First-principles data

| compound | symmetry | method | DOS(EF) [per eV per atom] |
|---|---|---|---|
| CoAuSe4 (cobalt gold selenide) | P2/m, #10 | r²SCAN | 0.061 |